Calculated properties

## Au₂InSb (Pm)
RPA@r2SCAN results
remark: doubtful: it includes the strain energy of another functional's geometry
enthalpy of mixing ΔH_mix from the P21/m end members AuSb and AuIn: 5.431 meV/atom

## Au₄In₃Sb (Cm)
TM results
remark: doubtful: it includes the strain energy of another functional's geometry
enthalpy of mixing ΔH_mix from the P21/m end members AuSb and AuIn: 23.92 meV/atom